First-principles data

## rutile germania, V_Ge–Si_Ge center, charge -3, spin 1/2, about C1 symmetry, nucleus: Ge with 6 O at 1.77 to 1.95 Å, 3.55 Å from the atom with the most spin
HSE06 results
quadrupole coupling eQVzz/h of ⁷³Ge: 48.8 MHz
field-gradient asymmetry η: 0.46
net spin on the atom (in its Voronoi cell): 0.000 electrons